Computed values

LiZnP(110) (F-43m)/CaGeN₂(001) (I-42d) stack / r2SCAN+rVV10 with HSE06 band edges / valence band step from CaGeN₂ to LiZnP 1.17 eV / conduction band step from CaGeN₂ to LiZnP -0.986 eV